crystal, space group, case, functional, remark, formation energy [eV per atom], measured
Ag4In3, I4/mmm, -, r2SCAN, -, -0.02, -
Mg3WAu12, "P4/mmm, #123", -, LDA, doubtful: it includes the strain energy of another functional's geometry, -0.11, -
ZrNb4Co, "P4/mmm, #123", -, HSE06, -, 0.24, -
FeAu, "R-3m, #166", spins ferromagnetic, PBEsol, -, 0.26, -
double perovskite MgLa2GeO6, -, -, LDA, -, -3.24, -
ZrMoSi, "I4/mmm, #139", -, PBEsol, -, -0.70, -
titanium nitride (TiN), "Pm-3m, #221", -, SCAN+rVV10, -, -0.93, "TiN (cubic, Fm-3m): formation enthalpy = -338 kJ/mol, or -1.75 eV/atom (298 K)"
Ru3Pt2Ni, "P3m1, #156", -, PBEsol, -, 0.06, -
MoAu2, "P6/mmm, #191", -, LDA, doubtful: it includes the strain energy of another functional's geometry, 0.36, -
K3RbCdP2, "R3m, #160", -, PBEsol, -, -0.32, -
barium metaphosphate (BaP2O6), "C2/c, #15", -, rSCAN, doubtful: it includes the strain energy of another functional's geometry, -2.66, -
RhIn2, "Fm-3m, #225", -, AM05, -, -0.28, -
Hf4AlC2Se, "P-6m2, #187", -, PBEsol, -, -1.00, -
FeZr2Ga2, P4/mbm, -, rSCAN, doubtful: it includes the strain energy of another functional's geometry, -0.47, -
MnRu2PdCo2, "P4mm, #99", -, rVV10, not the ground state, 0.15, -
C22I14, "C2/m, #12", -, LDA, doubtful: it includes the strain energy of another functional's geometry, 0.38, -